PBEsol gives AlBiFe2O6 (space group R3) (+1.5% uniaxial strain along [0001]) a hole mass (harmonic mean over directions) of 1.761 m_e, a largest spin moment on one atom of 3.649 μB, an energy relative to the unstrained cell of 1.026 meV/atom and a uniaxial stress, positive in tension of 2.220 GPa.

MS2 gives CuBiOTe (space group P4/nmm) (+1% biaxial strain in the (001) plane, other dimensions held) an energy relative to the unstrained cell of 1.789 meV/atom and a mean in-plane stress, positive in tension of 2.008 GPa.

LDA predicts that the barium lanthanum niobium oxide Ba2LaNbO6 (space group C2/m, No. 12) (-3% isotropic strain within the (100) plane) (remark: doubtful) has a mean electron mass of 0.75 electron masses.

r2SCAN predicts that CuAlMo2Se8 (space group P2) has a density of states within about 0.4 eV of the Fermi level of 0.567 states/eV per atom.

r2SCAN+SOC predicts that Al3B5N8 (space group P3m1, No. 156) (remark: doubtful: it includes the strain energy of another functional's geometry) has an energy of formation of -0.61 eV per atom.

PBE+D3(BJ) predicts that the hafnium zirconium sulfide Hf3ZrS8 (space group C2/m, No. 12) (+3% [001] uniaxial strain, lateral dimensions fixed) has a mean electron mass of 0.59 electron masses.

rev-vdW-DF2 gives Fe3SSe2 (space group P4/nmm, No. 129) (-0.8% isotropic strain within the (001) plane) a net moment of 0.01 μB per atom.

SevenNet-0 (machine-learned potential) gives the vanadium cadmium nitride V3CdN (space group Pm-3m, No. 221) a longitudinal speed of sound in a polycrystal of 6.343 km/s, a transverse speed of sound in a polycrystal of 2.913 km/s and an elastic Debye temperature of 419.1 K.